DFT results

At the MACE-MPA-0 (machine-learned potential) level, RuCoAl2 in I4/mmm shows a shear modulus (VRH average) of 118.2 GPa, a polycrystalline Young's modulus (Hill) of 295.4 GPa, a c11 of 359.5 GPa, a c12 of 102.2 GPa, a c13 of 129.9 GPa and a c33 of 323.0 GPa.
At the PBE level, Ga4Al2P3As3 in P-4m2 shows a mean atomic volume of 22.2 Å3/atom.